Compound & Case & Theory & Remark & Result \\
\hline
additional O atom in a-Ni₅₀Ta₅₀ & in one cell, at the highest saddle of the easiest endless path, with nearby atoms Ni 1.88, Ta 2.05, Ta 2.07, Ta 2.15, Ta 2.59 Å away, without zero-point energy & PBEsol on rescaled r²SCAN geometries & not checked against measurements; for H in metallic glasses such barriers are mostly above the measured ones; a learned potential made the glass & permeability activation energy E_Φ per atom referenced to ³O₂(g) -1.87 eV; E_a for diffusion 1.98 eV \\
SiO₂(101) (α-cristobalite, single SiOH: 4.9 nm⁻²) & C atom (in C7H15N2, which has no bond to the surface; bonded to 3 H and N; one of 2 alike) of reacted N,N'-dimethyl-2,4-pentanediimine (enamine) (turned into C7H15N2 (with H from the slab, with no bond to the surface)), coverage 0.61 per nm² & HSE06 ΔSCF on r²SCAN+rVV10 geometries & not checked against measurements; other products may be lower & core-level C 1s binding-energy shift (relative to C bonded to 3 H and N in gaseous Hnacnac, a mean over 2 such atoms) 0.65 eV \\
heavily titanium-doped 3C-SiC (F-43m, doping concentration 1.5×10²¹ cm⁻³, 3.12% C-site substitution) & periodic array of neutral dopants, at the undoped r2SCAN lattice, site symmetry 3m, no spin-orbit coupling & TASK on r²SCAN geometries & not checked against measurements & calculated lowest in-gap impurity band centre, E − E_VBM 1.27 eV; calculated minimum energy of the lowest impurity band in the band gap, measured from the valence band maximum 1.08 eV; calculated top of the lowest impurity-derived gap band above E_v 1.42 eV; filling of the lowest impurity band in the gap 100 %; Ti weight of the lowest impurity band in the band gap 45 %; percentage of the lowest in-gap impurity band on the neighbors of Ti 22 % \\
hydroxylated (0001) surface of α-Al₂O₃ with a bridging OH density of 15.3 nm⁻² & surface O atom (bonded to H and 2 Al, and to La of the adsorbate; donating 2 H bonds to O; 0.1 Å above the adsorbate-free surface's top heavy atom) beside intact adsorbed LaCp3, coverage 0.73 per nm² & PBEsol ΔSCF on r²SCAN+rVV10 geometries & its lab check passed, but had no case like this & O 1s core-level binding energy (CLBE, from the surface's pre-adsorption vacuum level, aligned to one measured peak) 535.49 eV; O 1s binding energy shift relative to the substrate peak 1.15 eV \\